Simulation summary

ZrIrPdAl (F-43m), (110) surface, 4.5 Å film / HSE06 / work function: 3.78 eV
(110) Ti₂TaNbC₄ surface (P4mm), 11.0 Å film / PBEsol / work function: 3.83 eV
(100) LaPdNiSb₂ surface (P4/nmm), 9.1 Å film / r2SCAN / work function: 4.07 eV
Hf₄TiC₅, (100) slab, about 7 Å thick ({310} on the underlying cubic axes) / PBEsol / work function: 3.63 eV
(001) W₂Mo surface (Cmcm), 4.5 Å film / LDA / work function: 4.45 eV
BaPd2P4 (I4/mmm), (100) surface, 13.6 Å film / PBEsol / work function: 4.23 eV
MgHfAs₂, (112̄0) slab, about 8 Å thick (on the ordered crystal's own axes), with Sb for the outermost As / r2SCAN / work function: 4.50 eV
(100) Y₄SiAs₂Se surface (I4̄m2), 11.5 Å film / PBEsol / work function: 3.97 eV
Sr3Al2Si2 (Immm), (010) surface, 7.1 Å film / HSE06 / work function: 3.33 eV
HgP2 (Cm), (11-20) surface, 6.7 Å film / r2SCAN+SOC / work function: 4.86 eV
Ni6Ga8Al (R-3), (10-11) surface, 11.1 Å film / TASK / work function: 4.41 eV
(110) Ru₂Ni₂Cu surface (I4/mmm), 5.5 Å film / HSE06 / work function: 4.65 eV
IrSn₄, (100) slab, about 13 Å thick, with Pb for the outermost Sn / PBEsol / work function: 3.88 eV
(100) Sc₂In₃ surface (P4/m), 10.6 Å film / r2SCAN / work function: 3.85 eV
(112̄0) TiVInC surface (P6₃mc), 7.6 Å film / N12 / work function: 3.34 eV
(100) TiPdNiAu surface (I4̄m2), 5.8 Å film / MS-B86bl / work function: 4.31 eV
(110) Zr₂VTe₄ surface (C2/m), 11.2 Å film / BEEF-vdW / work function: 4.71 eV
(110) MgRhCoSi surface (F4̄3m), 6.2 Å film / r2SCAN / work function: 4.22 eV
Hf3TiTe8 (R-3m), sheet, 3 layers / r2SCAN+D3(BJ) / work function: 4.94 eV
La2Pt3PdSn2 (P3m1), (11-20) surface, 11.5 Å film / PBEsol / work function: 3.80 eV
ZrTi4Ir (C2/m), (100) surface, 16.1 Å film / BEEF-vdW / work function: 3.64 eV
CuSn2As3 (Cc), (010) surface, 6.2 Å film / r2SCAN (remark: doubtful) / work function: 4.84 eV
Ti4Fe (I4/m), (100) surface, 3.5 Å film / HISS / work function: 3.13 eV
(010) TaNb₂Mo₃ surface (Cmmm), 4.6 Å film / r2SCAN+rVV10 / work function: 4.69 eV